We ran OFR2 on ordered Hf0.5Zr0.5GeAs (P4mm, #99) and found that its mean atomic volume is 18.4 Å³/atom.
We ran MS0 on LiTaOsGe (F-43m) and found that its mean atomic volume is 14.0 Å³/atom.